Calculated properties

Within DFT (PBEsol), CsCl-type AlIr is found to have a Fermi velocity averaged over the Fermi surface of 3.929 10⁵ m/s, a G_Hill of 100.5 GPa, a modulus of elasticity (Hill average) of 265.6 GPa, a second-order elastic constant C11 of 331.5 GPa, a second-order elastic constant C12 of 208.0 GPa and a second-order elastic constant C44 of 139.2 GPa.
hexagonal ZrN (zirconium nitride) in #194 was studied in DFT (r2SCAN) (remark: doubtful), where its Fermi velocity averaged over the Fermi surface equals 4.652 10⁵ m/s.
hexagonal IrRu in #187 (in the LiIr lattice) was studied in DFT (PBEsol) (remark: doubtful), where its Fermi velocity averaged over the Fermi surface equals 5.869 10⁵ m/s.
hcp rhenium in #194 (P = 5 GPa) was studied in rev-vdW-DF2 (remark: doubtful), where its Fermi velocity averaged over the Fermi surface equals 5.127 10⁵ m/s.
Ag (silver) ((001) in-plane biaxial strain of +0.75%) was studied in DFT (r2SCAN), where its Fermi velocity averaged over the Fermi surface equals 14.67 10⁵ m/s, its free-carrier plasma energy averaged over all directions equals 9.329 eV, its Drude ħω_p (ab-plane component) equals 9.330 eV, its bare c-axis plasma frequency ωp,c equals 9.327 eV, its mean ρ0 × λ over crystal directions equals 8.486 10⁻¹⁶ Ω m² and its ab-plane ρ × λ equals 8.475 10⁻¹⁶ Ω m². As measured, unstrained Ag (Fm-3m) has a plasma energy of 9.02 eV (Drude fit to optical data), a plasma energy of 9 eV (approximate, Drude plasma energy) and a plasma energy of 8.88 eV (Drude fit to reflectance).
B2 CuPd in #221 (P = 5 GPa) was studied in DFT (r2SCAN), where its Fermi velocity averaged over the Fermi surface equals 4.324 10⁵ m/s, its free-carrier plasma energy averaged over all directions equals 6.127 eV and its mean ρ0 × λ over crystal directions equals 9.375 10⁻¹⁶ Ω m².
Within DFT (PBEsol), B2 HfOs (remark: doubtful) is found to have a Fermi velocity averaged over the Fermi surface of 6.941 10⁵ m/s.
Within DFT (PBE), trigonal AlCu in #156 (remark: doubtful) is found to have a Fermi velocity averaged over the Fermi surface of 7.376 10⁵ m/s.